First-principles data

PBEsol gives SrLa2Te2F4 in I4/mmm (+2% uniaxial strain along [001], other dimensions held) an orientationally averaged effective hole mass (harmonic average) of 0.424 mₑ, a total energy per atom referenced to zero strain of 2.138 meV per atom and a uniaxial stress (+ tensile, − compressive) of 1.923 GPa.